Calculated properties

At the r2SCAN level, BaCu<sub>2</sub>O<sub>2</sub> in I4<sub>1</sub>/amd, #141 shows a volumetric mass density of 5.97 g/cm3, an energy relative to the most stable decomposition products of -4 meV per atom and a cohesive energy (E<sub>coh</sub>) of 4.58 eV/atom.
At the HSE06 level, lanthanum oxytelluride in I4/mmm, #139 shows a calculated smallest direct gap of 3.05 eV and a calculated E<sub>g</sub> (with SOC) of 2.58 eV.
According to r2SCAN, monoclinic gadolinium tungstate has a heat of formation of -2.84 eV/atom. Experimentally, it has a formation enthalpy of -4607 kJ/mol (298 K).
According to r2SCAN, Sc11Ru4 in Fm-3m has a V/N of 19.8 Å^3/atom.
According to r2SCAN, gallium iodate in P6<sub>3</sub>, #173 has a volumetric mass density of 5.15 g/cm3, an energy relative to the most stable decomposition products of -42 meV per atom and a cohesive energy (E<sub>coh</sub>) of 3.10 eV/atom.
At the r2SCAN level, NbSiZr in Pnma, #62 shows a shear modulus of elasticity of 92 GPa and a Young's modulus of 233 GPa.
According to r2SCAN, Ag<sub>2</sub>GaInS<sub>4</sub> in I-42m, #121 has a total magnetic moment per atom of 0.00 Bohr magnetons per atom.
At the r2SCAN level, AsSe<sub>4</sub>Tl<sub>3</sub> in Pnma, #62 shows a heat of formation of -0.35 eV/atom.